[PBE] FeInO₃ (P6₃/mmc), neutral point defect Vac_Fe, calculated in a cell of 30 atoms: average DOS within approximately ±0.4 eV of the Fermi level = 0.395 states/eV per atom, DOS spin polarization near EF = -55.44 %, net spin magnetization integrated over the cell = 13.47 μ_B, largest single-site spin moment (m_max) = 2.771 μ_B
[PBEsol] ZnLaO₂ (P4/mmm): average DOS within approximately ±0.4 eV of the Fermi level = 0.253 states/eV per atom
[PBEsol] KHg2 (Imma): average DOS within approximately ±0.4 eV of the Fermi level = 0.468 states/eV per atom
[PBEsol] Sn₃AgCd₂Sc₃ (Amm2) (remark: doubtful): average DOS within approximately ±0.4 eV of the Fermi level = 0.685 states/eV per atom
[PBEsol] CuAl (P6̄m2), point defect Si_Al, substituted fraction x = 1/18 (remark: doubtful): average DOS within approximately ±0.4 eV of the Fermi level = 0.259 states/eV per atom
[PBE] CdCuGe (Ima2): average DOS within approximately ±0.4 eV of the Fermi level = 0.343 states/eV per atom
[WC] CsCl-type CdSr, point defect Zr_Sr, 3.7% Zr doping: average DOS within approximately ±0.4 eV of the Fermi level = 0.670 states/eV per atom
[PBE+D3(BJ)] TaS₂ (R3̄m): average DOS within approximately ±0.4 eV of the Fermi level = 0.433 states/eV per atom
[rev-vdW-DF2] VW₃S₈ (Pmm2): average DOS within approximately ±0.4 eV of the Fermi level = 0.234 states/eV per atom
[optB88-vdW] Ti₂CN (P4/mmm): average DOS within approximately ±0.4 eV of the Fermi level = 0.309 states/eV per atom
[revTPSS] TiMoSi2 (Pmm2): average DOS within approximately ±0.4 eV of the Fermi level = 0.444 states/eV per atom
[PW91] hcp Al(101̄0) (P6₃/mmc), 14.8 Å thick: average DOS within approximately ±0.4 eV of the Fermi level = 0.445 states/eV per atom
[PBEsol+SOC] Co4HfZrSi4 (P4/mmm): average DOS within approximately ±0.4 eV of the Fermi level = 0.574 states/eV per atom
[r2SCAN] shandite Sn₂Rh₃S₂ (R3̄m), point defect P_S, substituted fraction x = 1/8 (remark: doubtful): average DOS within approximately ±0.4 eV of the Fermi level = 0.400 states/eV per atom
[PBE+D3(BJ)] HfSiTe (P4/nmm), point defect Se_Te, substituted fraction x = 1/8: average DOS within approximately ±0.4 eV of the Fermi level = 0.182 states/eV per atom
[PBE] WSiC₂ (P6₃mc), point defect Bi_Si, substituted fraction x = 1/8: average DOS within approximately ±0.4 eV of the Fermi level = 0.383 states/eV per atom
[r2SCAN] TaNb2AsP2 (Cm): average DOS within approximately ±0.4 eV of the Fermi level = 0.202 states/eV per atom
[WC] BaNiS2 (P4/nmm), Al substituting for Ni, 25% Al: average DOS within approximately ±0.4 eV of the Fermi level = 0.476 states/eV per atom, DOS spin polarization near EF = -21.47 %, net spin magnetization integrated over the cell = 1.893 μ_B, largest single-site spin moment (m_max) = 0.581 μ_B
[PBEsol] PtRu (P4/mmm), with -1.6% equibiaxial strain applied parallel to (001): average DOS within approximately ±0.4 eV of the Fermi level = 1.293 states/eV per atom
[r²SCAN+D3(BJ)] MoNbS₂Se₂ (P3m1), neutral point defect Vac_Se (next to 3 Mo), calculated in a cell of 24 atoms (remark: doubtful): average DOS within approximately ±0.4 eV of the Fermi level = 0.463 states/eV per atom
[PBE+D3(BJ)] VNb₃Se₄Te₄ (P3m1), point defect I_Te (site 3 of 4), 8.33% I doping: average DOS within approximately ±0.4 eV of the Fermi level = 0.675 states/eV per atom, DOS spin polarization near EF = -4.42 %, net spin magnetization integrated over the cell = 2.525 μ_B, largest single-site spin moment (m_max) = 0.821 μ_B
[r2SCAN] Au₅Rb (P6/mmm) (remark: doubtful): average DOS within approximately ±0.4 eV of the Fermi level = 0.217 states/eV per atom
[LDA] TaSiC₂ (P4̄m2): average DOS within approximately ±0.4 eV of the Fermi level = 0.519 states/eV per atom
[LDA] AuPt (R3̄m), neutral point defect Au_Pt, calculated in a cell of 32 atoms: average DOS within approximately ±0.4 eV of the Fermi level = 0.641 states/eV per atom